At the PBEsol level, Zn3Hg2MgTe6 (space group P3m1, trigonal) (-3.6% (10-10) biaxial strain) shows an E(ε) − E(0) of 19.07 meV atom⁻¹ and an average in-plane stress (tensile positive) of -2.688 GPa.
According to r2SCAN, Ni2CoNb3Si3 (space group P3m1, trigonal) ((0001)-plane biaxial strain: +1%, cell clamped out of plane) has an E(ε) − E(0) of 3.298 meV atom⁻¹ and an average in-plane stress (tensile positive) of 3.823 GPa.
At the PBEsol level, ZrNbFe2P2 (space group Pmn21) (+1.5% shear strain between [001] and [010]) shows an E(ε) − E(0) of 1.394 meV atom⁻¹ and a shear stress σ_s of 2.277 GPa.
According to PBEsol, NaScS2 (space group R-3m) (+1.5% uniaxial strain along [11-20]) has an E(ε) − E(0) of 1.307 meV atom⁻¹ and a uniaxial tensile stress (negative in compression) of 1.523 GPa.
According to r2SCAN+D3(BJ)-ATM, C12H8O4S4 (space group C2221, orthorhombic) (-2.4% (001) biaxial strain) has an E(ε) − E(0) of 3.086 meV atom⁻¹ and an average in-plane stress (tensile positive) of -2.147 GPa.
According to PET-OMat-S (machine-learned potential), A15 V3Ge (space group Pm-3n) (+3.38% shear strain between [001] and [110]) has an E(ε) − E(0) of 2.600 meV atom⁻¹ and a shear stress σ_s of 1.833 GPa.
According to r2SCAN, CsInI3 (space group R-3) (+0.75% biaxial strain in the (0001) plane) has an E(ε) − E(0) of 0.380 meV atom⁻¹ and an average in-plane stress (tensile positive) of 0.185 GPa.
At the SevenNet-0 (machine-learned potential) level, TaPb2ScO6 (space group P4/mbm, tetragonal) (uniaxial [100] strain of -2%) shows an E(ε) − E(0) of 3.127 meV atom⁻¹ and a uniaxial tensile stress (negative in compression) of -3.644 GPa.
According to PET-OMat-S+D3(BJ) (machine-learned potential), AlGaIn2Sb2As2 (space group Cm, monoclinic) (under uniaxial strain of +1.6% in the [001] direction, other dimensions fixed) has an E(ε) − E(0) of 1.971 meV atom⁻¹ and a uniaxial tensile stress (negative in compression) of 1.382 GPa.
At the r2SCAN level, SnZnGePAs (space group P1, triclinic) (-2% (001) biaxial strain) shows an E(ε) − E(0) of 8.070 meV atom⁻¹ and an average in-plane stress (tensile positive) of -3.026 GPa.
According to non-SCC DFTB+LJ (tight binding), Mo3S4 (space group R-3) (-2.25% uniaxial strain along [1-100]) (remark: doubtful: the cell isn't fully relaxed) has an E(ε) − E(0) of 3.333 meV atom⁻¹ and a uniaxial tensile stress (negative in compression) of -2.119 GPa.
At the HSE06 level, Mn6GaGe (space group P4/mmm) (+1% biaxial strain in the (100) plane) (remark: doubtful) shows an E(ε) − E(0) of 1.313 meV atom⁻¹ and an average in-plane stress (tensile positive) of 1.229 GPa.
According to SevenNet-l3i5 (machine-learned potential), Pr2O2S (space group P-3m1) (+1% biaxial strain in the (11-20) plane) has an E(ε) − E(0) of 2.000 meV atom⁻¹ and an average in-plane stress (tensile positive) of 1.650 GPa.
According to PET-OMAD-S+D3(BJ) (machine-learned potential), AuCl3 (space group P21/c) (+3% shear strain between [001] and [010]) has an E(ε) − E(0) of 0.846 meV atom⁻¹ and a shear stress σ_s of 0.392 GPa.
According to PET-OMAD-S (machine-learned potential), AlGaY2N4 (space group C2/m, monoclinic) (uniaxial [010] strain of -1%) has an E(ε) − E(0) of 0.512 meV atom⁻¹ and a uniaxial tensile stress (negative in compression) of -1.421 GPa.
At the PET-OMAD-S+D3(BJ) (machine-learned potential) level, Pt2ZrS6 (space group C2/m, monoclinic) (uniaxial [010] strain of -1%) (remark: doubtful: it relaxed to a cell whose proportions differ from the given one's by over 8%) shows an E(ε) − E(0) of 0.806 meV atom⁻¹ and a uniaxial tensile stress (negative in compression) of -1.422 GPa.
According to PBEsol, FeRu2LaO6 (space group R3, rhombohedral) (+1.2% (0001) biaxial strain) (remark: doubtful) has an E(ε) − E(0) of 2.001 meV atom⁻¹ and an average in-plane stress (tensile positive) of 2.551 GPa.
At the r2SCAN level, TaTi5Sb2 (space group P-4m2, tetragonal) (uniaxial [001] strain of -1%) shows an E(ε) − E(0) of 0.984 meV atom⁻¹ and a uniaxial tensile stress (negative in compression) of -1.903 GPa.
According to PET-OMAD-S (machine-learned potential), Pt3NiSi8 (space group Pm-3m, cubic) ((110)-plane biaxial strain: +2.4%, cell clamped out of plane) has an E(ε) − E(0) of 15.92 meV atom⁻¹ and an average in-plane stress (tensile positive) of 6.646 GPa.
At the ADP (force field) level, Cu2Ta (space group Fd-3m, cubic) (-0.8% (110) biaxial strain) shows an E(ε) − E(0) of 0.719 meV atom⁻¹ and an average in-plane stress (tensile positive) of -1.089 GPa.
According to r2SCAN, AlAuSc (space group P-62c, hexagonal) (-0.8% (10-10) biaxial strain) (remark: doubtful: the k-mesh, or the interpolation on it, may be too coarse) has an E(ε) − E(0) of 1.375 meV atom⁻¹.
At the SevenNet-0 (machine-learned potential) level, wurtzite-stannite ZnCu2SiSe4 (-1% (010) biaxial strain) shows an E(ε) − E(0) of 1.146 meV atom⁻¹ and an average in-plane stress (tensile positive) of -0.836 GPa.
At the MACE-MPA-0 (machine-learned potential) level, Ba2FePtO6 (space group Fm-3m) (+1.6% biaxial strain in the (110) plane, other dimensions held) shows an E(ε) − E(0) of 6.915 meV atom⁻¹ and an average in-plane stress (tensile positive) of 4.911 GPa.
At the SevenNet-0+D3(BJ) (machine-learned potential) level, Zn3CdO4 (space group R-3m, rhombohedral) (-2% (0001) biaxial strain) shows an E(ε) − E(0) of 6.948 meV atom⁻¹ and an average in-plane stress (tensile positive) of -5.187 GPa.